Computed values

| compound | space group | functional | remark | mixing energy relative to Zn2SeCl2 and Zn2TeCl2 in the P-3m1 structure [meV atom⁻¹] |
|---|---|---|---|---|
| Zn4TeSeCl4 | C2/m, monoclinic | rVV10 | doubtful: the cell and its end members may not have kept one structure | 10.03 |